formula, symmetry, functional, result
BiCoPaO5, C2/c, r2SCAN+U, largest local spin moment inside an integration sphere 2.47 Bohr magnetons
tetragonal TaNiRuZn, "I-4m2, No. 119", r2SCAN, principal EFG component V_zz at the Ta site -1.83 ×10²¹ V/m²; electric field gradient asymmetry η at the tantalum nucleus 0.00; Ta quadrupolar coupling constant C_Q (absolute value) 140 MHz; highest Ta NQR frequency 30.1 MHz; principal EFG component V_zz at the Ni site -0.24 ×10²¹ V/m²; electric field gradient asymmetry η at the nickel nucleus 0.00